Calculations on tetragonal WYO4 [I4_1/a, tetragonal] with r2SCAN yield a formation energy of -2.90 eV atom⁻¹.

With r2SCAN, we obtain for tetragonal HgPt2Sc [P4/mmm, tetragonal] a formation energy of -0.73 eV atom⁻¹.

With SevenNet-0 (machine-learned potential), we obtain for orthorhombic Sn3Si2 [Imma, orthorhombic] a Debye temperature ΘD from the average sound velocity of 198.1 K.

With PBEsol, we obtain for Nb4W5 [I4/mmm] (+2.4% uniaxial strain along [110]) a volume per atom of 16.5 Å³/atom.

With rev-vdW-DF2, we obtain for trigonal PtSn2S6 [P-3m1, trigonal] a formation energy of -0.50 eV atom⁻¹.

With BEEF-vdW, we obtain for carbon dioxide-III [Cmce, orthorhombic] (external pressure of 6 GPa) a directionally averaged hole effective mass (harmonic mean) of 2.483 m_e.

With SCAN+rVV10, we obtain for BaSrNiSbO6 [F-43m] (+1% biaxial strain in the (001) plane) a D(E) averaged from about 0.2 eV below to about 0.2 eV above EF of 0.164 states/eV per atom.

Calculations on orthorhombic Ga2SeTe2 [Imm2, orthorhombic] (ε_[100] = +1.5%, uniaxial) with r2SCAN yield an E_strain of 1.372 meV/atom and a uniaxial stress σ (positive in tension) of 0.973 GPa.

Calculations on orthorhombic MoTa2Ti [Immm, orthorhombic] with rMS-RPBEl yield a formation energy of -0.07 eV atom⁻¹.

With PBEsol, we obtain for monoclinic Au4CdLi3Ba3 [Cm, monoclinic] (fixed Ba3Mg3CdAu4 cell) a mean nearest-neighbor separation of 2.963 angstrom and a Li-site bond length averaged over the 10 nearest neighbours of 3.179 angstrom.

Calculations on monoclinic magnesium sesquicarbide (Mg2C3) [C2/m, monoclinic] with HSE06 yield a volume per atom of 10.8 Å³/atom.

Calculations on LiBaCa3B3N6 [R-3m] with HSE06 yield a volume per atom of 13.6 Å³/atom.

With WC, we obtain for cubic manganese monosilicide (MnSi) [P2_13, cubic] (fixed WSi cell) a D(E) averaged from about 0.2 eV below to about 0.2 eV above EF of 0.462 states/eV per atom, a spin polarization ratio near the Fermi energy of -38.11 % and a maximum spin magnetic moment on a single atom of 2.198 μB. When unstrained MnSi (B20, P213) is measured, the ordered moment is 0.4 μB (for Mn, approximate, helical ordered state).

With HSE06, we obtain for tetragonal AlCuBe2Te4 [I-42m, tetragonal] a bulk modulus B of 56 GPa.

Calculations on trigonal GeSn11 [P31m, trigonal] ([0001]–[1-100] shear strain: +1.5%) with PET-OMat-S (machine-learned potential) yield an E_strain of 0.449 meV/atom and a tangential stress of 0.281 GPa.

With HSE06+D3(BJ), we obtain for triclinic C12H12I4CuN2 [P-1, triclinic] a formation energy of -0.14 eV atom⁻¹.